DFT results

HISS predicts that a dangling bond of C3≡Si• type near the Al2O3/4H-SiC(0001) interface (0.8 Å into the 4H-SiC from interface 1, the Si face, (0001), of 4H-SiC against Al2O3, total charge +1, reaction: Si-H → bare Si + H in a nearby bond) (remark: one path at one site in one model; no saddle lies above both ends; the same calculation in HSE06 missed its lab check) has an energy of the transition state relative to the neutral passivated site alone and a hole at the valence edge of 4H-SiC of 2.05 eV.